First-principles data

When cubic In3MoO6 (#206) is calculated with r2SCAN+U, the bulk elastic modulus is 178 GPa.
When tetragonal HgSnTe4Tl2 (#121) is calculated with an optimally tuned hybrid (PBE-based), the short-range HFX fraction α_SR (tuned) is 23.8 % and the ⟨r²⟩ − ⟨r⟩² of the Wannier function used for tuning is 4.14 Å².